## NbS7SeW3 in Pm, neutral vacant S site (VS) (site 1 of 7), supercell size: 24 atoms
PBE+D3(BJ) results
density of states within about 0.4 eV of the Fermi level: 0.255 states/eV per atom